[r2SCAN+SOC] AuPd2Sc3Mg3 (10-10) (P-62m), 12.4 Å film: electronic density of states near the Fermi level (within about 0.2 eV) = 0.807 states/eV per atom
[r2SCAN] CuThAsO (P4/nmm): electronic density of states near the Fermi level (within about 0.4 eV) = 0.043 states/eV per atom
[HSE06] Tl3Cs2I4Br (C2/m): theoretical density = 4.902 g/cm3, ⟨dNN⟩ = 3.484 angstrom, unit-cell edge length a = 18.38 angstrom, b-axis lattice constant = 5.083 angstrom, lattice parameter c = 13.14 angstrom, conventional unit-cell parameter β = 125.9 deg
[HSE06] AgMgRbTe2, (100) film, about 9 Å thick, with Se for the outermost Te: EA = 2.47 eV
[r2SCAN+D3(BJ)] ordered Ga0.5Al0.5Te0.5S0.5 (P3m1), antimony at the tellurium position, 1 in 9: unit-cell edge length a = 3.810 angstrom, lattice parameter c = 8.251 angstrom, avg. dopant–NN distance (3 neighbors) = 2.612 angstrom, per-atom volume change ΔV/V0 = -0.384 %
[PBEsol] SmNaTe2 (R-3m): cell volume per atom = 32.0 Å³ per atom
[PBEsol] Ge3O4, (010) film, about 12 Å thick, with S for the outermost O: VBM depth below vacuum = 4.85 eV
[optB88-vdW] Y6Ge2BiTe3 (C2/m): electronic density of states near the Fermi level (within about 0.4 eV) = 0.247 states/eV per atom
[mBEEF] Al4Ni3Co (P4/mmm), gold at the cobalt position, 1 in 8: electronic density of states near the Fermi level (within about 0.4 eV) = 0.371 states/eV per atom, spin polarization P close to the Fermi level = -3.26 %, total magnetic moment per cell = 9.101 μ_B, highest spin moment of any atom = 1.247 μ_B
[r2SCAN] Cd3Zn3S4Te2 (Cm), neutral Te-on-Zn antisite (site 1 of 3), 36-atom cell, from the pure elements: formation energy = 2.67 eV
[HSEsol] chalcopyrite copper aluminum selenide, ruthenium at the aluminum position, 1 in 10: total magnetic moment per cell = 1 μ_B, highest spin moment of any atom = 0.696 μ_B
[BEEF-vdW] Rh3TaTi2 (1 1 0) (P4/mmm), 4.1 Å film: computed E_gap = 0.00 eV
[PBEsol] Ag2Pt7Ni5Ir2 (I-42m): theoretical density = 17.07 g/cm3, ⟨dNN⟩ = 2.627 angstrom, unit-cell edge length a = 5.389 angstrom, lattice parameter c = 15.13 angstrom, mean separation ⟨d⟩ between nickel and its 12 closest neighbors = 2.678 angstrom, mean separation ⟨d⟩ between platinum and its 12 closest neighbors = 2.697 angstrom
[r2SCAN] copper(II) niobate (CuNb2O6), (100) film, about 11 Å thick (on the ordered crystal's own axes), with S for the outermost O: highest spin moment of any atom = 0.689 μ_B
[r2SCAN+D3(BJ)-ATM] gallium orthovanadate (GaVO4) (Cmcm), titanium at the vanadium position, 1 in 6: total magnetic moment per cell = 1 μ_B, highest spin moment of any atom = 0.280 μ_B
[rMGGAC] InSr2NaBr6 (R3), neutral bromine monovacancy (site 1 of 2), 30-atom cell: total magnetic moment per cell = 1 μ_B, highest spin moment of any atom = 0.199 μ_B